Task: estimate the SevenNet-0 (machine-learned potential) result for FeCuNi2 (P2/m).
Answer: compression modulus 176 GPa